{"formula": "Sm2Hf2O5S2", "sg": "I4/mmm", "xc": "r2SCAN meta-GGA", "electron density of states mass [m_e]": 0.98, "effective density of conduction states at 300 K [per cm³]": 2.4e+19, "distance to the next conduction band [eV]": 0.33, "hole mass [m_e]": 0.73, "hole density of states mass [m_e]": 2.5, "effective density of valence states at 300 K [per cm³]": 9.9e+19}
{"formula": "Rb2PtSb2", "sg": "Cmcm", "xc": "r2SCAN+rVV10", "electrons per atom (filled shells, Rb 4p)": 6.0, "band centre from the valence band top (filled shells, Rb 4p) [eV]": -12.00, "electrons per atom (filled shells, Pt 5d)": 9.2, "band centre from the valence band top (filled shells, Pt 5d) [eV]": -2.26, "electrons per atom (filled shells, Sb 5s)": 1.7, "band centre from the valence band top (filled shells, Sb 5s) [eV]": -8.77}
{"formula": "FrPH2", "sg": "Pmmn", "xc": "r2SCAN+rVV10", "nearest neighbours (P–H) [Å]": 1.43, "nearest neighbours (Fr–H) [Å]": 3.18}
{"formula": "Pb5Al3F19", "sg": "I4cm", "xc": "r2SCAN meta-GGA", "bulk over shear modulus": 1.89, "longitudinal sound speed [km/s]": 3.31, "transverse sound speed [km/s]": 1.84, "mean sound speed [km/s]": 2.05, "Debye temperature [K]": 255, "minimum lattice thermal conductivity [W/(m K)]": 0.68}
{"formula": "Ru2Sb2O7", "sg": "Fd-3m", "xc": "r2SCAN meta-GGA", "energy of formation [eV/atom]": -1.2}
{"formula": "Sr3PtIn3", "sg": "C2/m", "xc": "r2SCAN meta-GGA", "electrons per atom (filled shells, Pt 5d)": 9.2, "band centre from the Fermi level (filled shells, Pt 5d) [eV]": -3.03, "electrons per atom (filled shells, In 5s)": 1.5, "band centre from the Fermi level (filled shells, In 5s) [eV]": -5.31, "electrons per atom (filled shells, In 5p)": 2.6, "band centre from the Fermi level (filled shells, In 5p) [eV]": -1.72}
{"formula": "CsMnS2", "sg": "C2/m", "xc": "r2SCAN+rVV10", "electron density of states mass [m_e]": 1.3, "effective density of conduction states at 300 K [per cm³]": 3.8e+19, "distance to the next conduction band of its spin [eV]": 1.90, "hole mass [m_e]": 3.1, "hole density of states mass [m_e]": 7.7, "effective density of valence states at 300 K [per cm³]": 5.4e+20}
{"formula": "HgBrCl", "sg": "P21/m", "xc": "r2SCAN+rVV10", "hole mass (at 10° from the normal to the bc plane) [m_e]": 1.2, "hole mass (along b) [m_e]": 1.9, "hole mass (at 10° from c) [m_e]": 4.0}